Simulation summary

According to PBEsol+DMFT at 600 K with a fixed double counting, paramagnetic, Sr3Fe2B4C4AsP (space group Aea2) (double counting: fixed, bands: pbesol, kelvin: 600) has a paramagnet's gap by DMFT of 0.0 eV, a mass enhancement by DMFT of 2.13, an electronic heat capacity coefficient γ by DMFT, per formula unit of 16.7 mJ/(mol K²), a paramagnet's largest lasting local moment along one axis by DMFT of 0.89 μB and a largest instantaneous local moment along one axis by DMFT of 2.01 μB.
According to G0W0 from r²SCAN, thallium barium fluoride (TlBaF5) (space group P2_12_12_1) has a calculated excess of the least direct gap over the band gap by G0W0, before the exciton of 0.00 eV.